HSE run on TiAg2Al9 [P4/mmm] finished: density of states N(E) averaged over approximately EF ± 0.4 eV = 0.338 states/eV per atom
HSE run on Rb2ZrBr6 [I4/m], neutral Br vacancy (5-fold site), 36-atom cell finished: theoretical widest band gap in the vicinity of the Fermi level = 3.072 eV, net spin magnetization integrated over the cell = 1 μB, max. atomic spin moment ms = 0.431 μB
HSE12s run on CN4Nb2Zr3 [Cm, no. 8], hafnium on the niobium site (Hf_{Nb}) (next to 3 C and 3 N), 1/6 substitution finished: density of states N(E) averaged over approximately EF ± 0.4 eV = 0.298 states/eV per atom
GGA-PBEsol run on O3SnTi [P21/m, no. 11] finished: formation energy = -2.38 eV per atom